Computed values

slab model of the antipolar orthorhombic Pbca ZrO2 (100) surface (free-standing, 6 cation layers), indices referred to a 10.1 × 5.3 × 5.1 Å cell, 1 O adsorbed as peroxide per 27 Å² surface cell on each side; r²SCAN+rVV10 (remark: not checked against measurements); effective coordination number (ECN) in cation layer 1 from the surface, top and bottom averaged: 6.0; effective coordination number (ECN) in cation layer 2 from the surface, top and bottom averaged: 6.1; effective coordination number (ECN) in cation layer 3 from the surface, top and bottom averaged: 6.8
a free-standing (011) film of 5 cation layers cut from antipolar orthorhombic (Pbca) Hf0.5Zr0.5O2, indexed on a 10.0 × 5.2 × 5.1 Å cell, Hf and Zr in alternate planes, bare; r²SCAN+rVV10 (remark: not checked against measurements; it may have no barrier to the lower form; only metastable); effective coordination number in cation layer 1, counted from the surface with the higher vacuum level: 4.6; effective coordination number in cation layer 2, counted from the surface with the higher vacuum level: 6.4; effective coordination number in cation layer 3, counted from the surface with the higher vacuum level: 7.1; effective coordination number in cation layer 4, counted from the surface with the higher vacuum level: 6.4; effective coordination number in cation layer 5, counted from the surface with the higher vacuum level: 4.7
a free-standing (-111) film of 3 cation layers cut from monoclinic (P21/c) HfO2, with 4 × (O replaced by 2 F) on each face per 44 Å² cell; r²SCAN+rVV10 (remark: not checked against measurements); effective coordination number (ECN) in cation layer 1 from the surface, top and bottom averaged: 6.6; effective coordination number (ECN) in cation layer 2 from the surface, top and bottom averaged: 6.7
a free-standing (110) film of 11 cation layers cut from zinc blende (F-43m) GaN, indexed on a 4.5 × 4.5 × 4.5 Å cell, bare; r²SCAN+rVV10 (remark: not checked against measurements); effective coordination number (ECN) in cation layer 1 from the surface, top and bottom averaged: 3.0; effective coordination number (ECN) in cation layer 2 from the surface, top and bottom averaged: 4.0; effective coordination number (ECN) in cation layer 3 from the surface, top and bottom averaged: 4.0; effective coordination number (ECN) in cation layer 4 from the surface, top and bottom averaged: 4.0; effective coordination number (ECN) in cation layer 5 from the surface, top and bottom averaged: 4.0; effective coordination number (ECN) in cation layer 6 from the surface, top and bottom averaged: 4.0